Simulation summary

- Mg in place of one Al atom 2.7 Å below the Al-terminated γ-TiAl(110) surface, indices of the four-atom cell: r2SCAN+rVV10 on rescaled rev-vdW-DF2 geometries (remark: the same calculation in rev-vdW-DF2 missed its lab check on pure metals; the slab may have a lower magnetic state) formation energy of substitutional Mg on the Al site (referenced to the elemental solids) 1.42 eV, energy of segregation from the corresponding site 5.5 Å deep to this site (negative if favorable) -0.07 eV